Simulation summary

With rVV10, we obtain for Sn4SeS5 (Pm, #6) a density of states within about 0.4 eV of the Fermi level of 0.434 states/eV per atom, a highest zone-centre vibration of the computed cell of 258.3 cm⁻¹ and an energy of mixing from Sn2Se3 and Sn2S3 in the R-3m structure of -1.264 meV/atom.
Calculations on Fe4Co2Al3Si3 (Imm2, #44) with r2SCAN yield a density of states within about 0.4 eV of the Fermi level of 0.218 states/eV per atom, a highest zone-centre vibration of the computed cell of 428.8 cm⁻¹ and an energy of mixing from Co2AlSi and Fe2AlSi in the Fm-3m structure of -37.84 meV/atom.
Calculations on Au3Sn6BiSb2 (C2/m, #12) (under uniaxial strain of +1.5% in the [001] direction, other dimensions fixed) with HSE06 yield a density of states within about 0.4 eV of the Fermi level of 0.403 states/eV per atom, an energy relative to the unstrained cell of 1.641 meV/atom and a uniaxial stress, positive in tension of 1.205 GPa.
Calculations on Mo6Mn4CoPd (I4/mmm, #139) (cell parameters taken from V6Mn4CoPd) with r2SCAN (remark: doubtful) yield a density of states within about 0.4 eV of the Fermi level of 1.126 states/eV per atom, a spin polarisation near the Fermi level of 28.62 % and a largest spin moment on one atom of 2.329 μB.
With HSEsol, we obtain for Ti3MoCuNi (I4/mmm, #139) a density of states within about 0.4 eV of the Fermi level of 0.771 states/eV per atom.
Calculations on Sc6HfZrCu4 (I4/mmm, #139) with PBEsol yield a density of states within about 0.4 eV of the Fermi level of 0.991 states/eV per atom, a shear modulus (Hill average) of 45.34 GPa, a Young's modulus (Hill average) of 116.3 GPa, a highest zone-centre vibration of the computed cell of 245.4 cm⁻¹, an energy of mixing from Sc3HfCu2 and Sc3ZrCu2 in the P4/mmm structure of 0.074 meV/atom and a Poisson's ratio (Hill average) of 0.283.
With LDA, we obtain for CaMg2Pt2 (I4/mmm, #139) a density of states within about 0.4 eV of the Fermi level of 0.340 states/eV per atom.
Calculations on Sr4Pd3PtAs4 (C2, #5) with rSCAN yield a density of states within about 0.4 eV of the Fermi level of 0.415 states/eV per atom.
With r²SCAN+rVV10, we obtain for Ti2MnFePt4 (Cmmm, #65) a density of states within about 0.4 eV of the Fermi level of 0.612 states/eV per atom, a spin polarisation near the Fermi level of -39.56 %, a largest spin moment on one atom of 3.901 μB and an energy of mixing from TiFePt2 and TiMnPt2 in the I4/mmm structure of 5.729 meV/atom.
With MS-PBEl, we obtain for TaPbSe2 (P-6m2, #187) a density of states within about 0.4 eV of the Fermi level of 0.409 states/eV per atom.
With SCAN, we obtain for NbVAl (Imma) a density of states within about 0.4 eV of the Fermi level of 0.832 states/eV per atom.
Calculations on Zr2Pt2S2Te3Se3 (Cm, #8) with MS-PBEl yield a density of states within about 0.4 eV of the Fermi level of 0.205 states/eV per atom.
Calculations on Nb6RuIr (Pm-3, #200) with PBEsol yield a density of states within about 0.4 eV of the Fermi level of 0.717 states/eV per atom, a shear modulus (Hill average) of 100.1 GPa, a Young's modulus (Hill average) of 262.9 GPa, a highest zone-centre vibration of the computed cell of 307.4 cm⁻¹, an energy of mixing from Nb3Ir and Nb3Ru in the Pm-3n structure of -4.230 meV/atom and a Poisson's ratio (Hill average) of 0.313.
With PBEsol, we obtain for SrCaY2Au4Zn4 (C2/m, #12) (under biaxial strain of +2.4% in the (001) plane, other dimensions fixed) (remark: doubtful: the average over energy may be far from the value at the Fermi level itself, and can even change the other way) a density of states within about 0.4 eV of the Fermi level of 0.635 states/eV per atom.
Calculations on Ti3CoIr2Al6 (Cmmm, #65) (pressurized to 5 GPa) with vdW-DF yield a density of states within about 0.4 eV of the Fermi level of 0.640 states/eV per atom.
With r2SCAN, we obtain for Ga2Al4N3As3 (Cm, #8) (-0.8% uniaxial strain parallel to [100]) a density of states within about 0.4 eV of the Fermi level of 0.050 states/eV per atom.
With r2SCAN, we obtain for Sc4NbV3Si4 (I-42m, #121) a density of states within about 0.4 eV of the Fermi level of 0.610 states/eV per atom, a spin polarisation near the Fermi level of 9.02 %, a highest zone-centre vibration of the computed cell of 373.8 cm⁻¹ and a largest spin moment on one atom of 0.421 μB.
With BLYP, we obtain for HfMoGe (Pnma, #62) ((010) in-plane biaxial strain of +1%) a density of states within about 0.4 eV of the Fermi level of 0.509 states/eV per atom, an energy relative to the unstrained cell of 2.676 meV/atom and a mean in-plane stress, positive in tension of 2.182 GPa.
With HSE06, we obtain for Co4HfGa3 (Im-3m, #229) a density of states within about 0.4 eV of the Fermi level of 0.370 states/eV per atom, a spin polarisation near the Fermi level of -26.04 % and a largest spin moment on one atom of 1.508 μB.
Calculations on Co2RhNi3Mg6 (Immm, #71) (under biaxial strain of +2% in the (001) plane, other dimensions fixed) with PBEsol yield a density of states within about 0.4 eV of the Fermi level of 0.991 states/eV per atom, an energy relative to the unstrained cell of 8.325 meV/atom and a mean in-plane stress, positive in tension of 4.607 GPa.
With r2SCAN, we obtain for AlB2-type hafnium diboride (P6/mmm, #191) a density of states within about 0.4 eV of the Fermi level of 0.093 states/eV per atom, a Drude plasma energy (mean over directions) of 4.828 eV, a Drude plasma energy (in the basal plane) of 4.907 eV, a Drude plasma energy (along c) of 4.668 eV, a resistivity times mean free path, ρλ (mean over directions) of 21.73 10⁻¹⁶ Ω m² and a resistivity times mean free path, ρλ (in the basal plane) of 21.07 10⁻¹⁶ Ω m².
With PBEsol, we obtain for Ti4Cr4CN3 (I4mm, #107) a density of states within about 0.4 eV of the Fermi level of 0.521 states/eV per atom, a shear modulus (Hill average) of 165.4 GPa, a Young's modulus (Hill average) of 412.3 GPa, a highest zone-centre vibration of the computed cell of 676.2 cm⁻¹, an energy of mixing from TiCrN and TiCrC in the P4/nmm structure of -3.376 meV/atom and a Poisson's ratio (Hill average) of 0.246.
With HISS, we obtain for La4CuAu2Ge (Pmm2, #25) a density of states within about 0.4 eV of the Fermi level of 0.720 states/eV per atom and an energy of mixing from La4Au3Ge and La4Cu3Ge in the Pmm2 structure of 0.778 meV/atom.
Calculations on Sc4HfTiIr6 (C2/m) with AM05 yield a density of states within about 0.4 eV of the Fermi level of 0.506 states/eV per atom.
With r2SCAN, we obtain for Rh3As2 (P-4m2, #115) a density of states within about 0.4 eV of the Fermi level of 0.536 states/eV per atom and a highest zone-centre vibration of the computed cell of 272.7 cm⁻¹.
Calculations on Ca4GeP (P4/mmm, #123) with MN15-L yield a density of states within about 0.4 eV of the Fermi level of 0.396 states/eV per atom.
With r²SCAN+SOC, we obtain for Hf2TaZr3N6 (R32, #155) a density of states within about 0.4 eV of the Fermi level of 0.291 states/eV per atom.
With MGGAC, we obtain for BeCdSn2Sb2As2 (Fmm2, #42) a density of states within about 0.4 eV of the Fermi level of 0.042 states/eV per atom.
With HSE06, we obtain for Ti6HfSiC4 (P-6m2, #187) a density of states within about 0.4 eV of the Fermi level of 0.319 states/eV per atom.
Calculations on Mg3MnFe2Pt6 (Cmmm, #65) with PBEsol (remark: not the ground state; doubtful: it relaxed to a cell whose proportions differ from the given one's by over 8%) yield a density of states within about 0.4 eV of the Fermi level of 0.585 states/eV per atom, a spin polarisation near the Fermi level of -26.81 %, a shear modulus (Hill average) of 74.95 GPa, a Young's modulus (Hill average) of 195.1 GPa, a highest zone-centre vibration of the computed cell of 329.6 cm⁻¹ and a largest spin moment on one atom of 3.621 μB.
With HSE06, we obtain for Y3Zr3Sb2As4 (P-1) a density of states within about 0.4 eV of the Fermi level of 0.369 states/eV per atom and an energy of mixing from YZrSb2 and YZrAs2 in the R-3m structure of 24.61 meV/atom.
With r2SCAN, we obtain for AlTlBiAsTe4 (P2/m, #10) a density of states within about 0.4 eV of the Fermi level of 0.288 states/eV per atom and a highest zone-centre vibration of the computed cell of 146.9 cm⁻¹.